Calculated properties

| compound | symmetry | system | functional | remark | result |
|---|---|---|---|---|---|
| FeGa3 | P42/mnm | Cu substituting for Ga (3-fold site), 1 in 24 | DFT-r2SCAN | doubtful | lattice constant a 6.166 Å; c-axis length 6.561 Å; average nearest-neighbor distance at the 3-coordinate dopant site 2.516 Å; change in average atomic volume 0.385 % |
| Sr4Sn3Ge | Pmm2 | - | DFT-r2SCAN | - | lattice constant a 4.454 Å; b lattice parameter 5.030 Å; c-axis length 11.94 Å; density 4.838 g/cm³; avg. NN distance rNN 3.143 Å; Ge–neighbour distance averaged over the 2 closest atoms 2.832 Å |
| strontium pyroantimonate | No. 74 | O-site N (site 2 of 3), 1 of 28 replaced | DFT-r2SCAN | - | lattice constant a 7.492 Å; b lattice parameter 10.43 Å; c-axis length 7.725 Å; ⟨dNN⟩ at the dopant site 1.997 Å; change in average atomic volume 0.534 % |
| Cd4Hg3Se2Te5 | P1 | - | DFT-r2SCAN | - | lattice constant a 4.570 Å; b lattice parameter 10.16 Å; c-axis length 11.15 Å |